DFT results

1. AgGaSn (I4mm), -1% biaxial strain in the (001) plane: MACE-MPA-0 (machine-learned potential) atomic volume 21.5 Å3/atom